Simulation summary

Calculations on H_i near the Si3N4/GaN interfaces (polar faces of GaN) (N-face (000-1) GaN against Si3N4, interface 2, 4.9 Å into the GaN, neighbours 1 N (charge +1) or 3 Ga (charge -1)) with HISS (remark: one site in one model; a metastable level in HSE06; the same calculation in HSE06 missed its lab check) yield a Fermi level position above the GaN VBM where the stable charge state changes between 0 and -1 of 2.41 eV.

With HISS, we obtain for V_Ga near the interface of pseudomorphic Al0.25Ga0.75N on GaN(0001) (4.2 Å into the Al0.25Ga0.75N from interface 1, the Ga face, (0001), of GaN against Al0.25Ga0.75N) (remark: one site in one model; a metastable level in HSE06; the defect moves or rebonds away from this site; the same calculation in HSE06 missed its lab check) a Fermi level position above the GaN VBM where the stable charge state changes between +3 and +2 of 1.39 eV.

Calculations on the F-decorated V_O near the interface between Al2O3 and GaN(0001) (1.1 Å into amorphous Al2O3 from interface 1 (Ga face, (0001), of GaN)) with r²SCAN (remark: one site in one model; one charge is only metastable; its depth differs with its charge; the same calculation in HSE06 missed its lab check) yield a Fermi level position above the GaN VBM where the stable charge state changes between 0 and -1 of 2.54 eV.

Calculations on an Al vacancy near the interface of pseudomorphic Al0.5Ga0.5N on GaN(0001) (3.5 Å into the Al0.5Ga0.5N from interface 2, the N face, (000-1), of GaN against Al0.5Ga0.5N, at a site bonded to 4 N) with HSE (remark: one site in one model; one charge is only metastable; the defect moves or rebonds away from this site; not converged with the cell's size; this method missed its lab check) yield a Fermi level position above the GaN VBM where the stable charge state changes between +4 and +3 of -0.11 eV, a (+4/+3) charge transition level below the CBM of GaN of 3.32 eV, a Fermi level position above the Al0.5Ga0.5N VBM where the stable charge state changes between +4 and +3 of 0.31 eV and a (+4/+3) charge transition level below the CBM of Al0.5Ga0.5N of 3.84 eV.

Calculations on an O vacancy near the interface of HfO2 on GaN(0001) (3.5 Å into the amorphous HfO2 from interface 2, the N face, (000-1), of GaN against HfO2, at a site bonded to 4 Hf) with TASK (remark: one site in one model; one charge is only metastable; includes a wider rearrangement of the stack; a nearby site is lower; a lower state of another sort isn't counted; not converged with the cell's size; a lower structure may be missing; the same calculation in HSE06 missed its lab check) yield a Fermi level position above the GaN VBM where the stable charge state changes between +2 and +1 of 4.23 eV.

With HSE, we obtain for H_i near the SiO2/GaN interfaces (polar faces of GaN) (a-SiO2/GaN(0001) (Ga face) interface 1, 1.8 Å into the a-SiO2, 1 O bonded at q = +1, 1 Si bonded at q = -1) (remark: one site in one model; one charge is only metastable; includes a wider rearrangement of the stack; the H stays a proton, with its electrons on the stack's own atoms; its depth differs with its charge; this method missed its lab check) a Fermi level position above the GaN VBM where the stable charge state changes between +1 and 0 of 3.39 eV, a (+1/0) charge transition level below the CBM of GaN of -0.18 eV, a Fermi level above the amorphous SiO2 VBM at which charge states +1 and 0 have equal formation energy of 4.44 eV and an E_C − E_t (+1/0, a-SiO2) of 3.03 eV.

Calculations on interstitial O near the interface of Al2SiO5 on GaN(0001) (5.4 Å into the GaN from interface 2, the N face, (000-1), of GaN against Al2SiO5, bonded to 4 Ga at charge +2, bonded to 3 Ga at charge -2) with TASK (remark: one site in one model; the same calculation in HSE06 missed its lab check) yield a Fermi level position above the GaN VBM where the stable charge state changes between 0 and -2 of 2.29 eV.